Computed values

compound, space group, case, method, remark, result
ZrTaCSi, R3m, -, GGA-PBE, doubtful, average Zr-site bond length (3 nearest neighbors) 2.293 Å
NiAs-type magnesium selenide, -, -, GGA-PBEsol, -, relative energy vs. the sphalerite-type polymorph -41.43 meV/atom
cubic Y₂Mg₃As₄, P-43m, -, GGA-PBEsol, -, direction-averaged hole mass mh (harmonic mean) 0.472 m₀
orthorhombic Ti₃HfO₈, C222, under uniaxial strain of +2.25% in the [100] direction, SCAN, -, conduction-band effective mass 0.72 m₀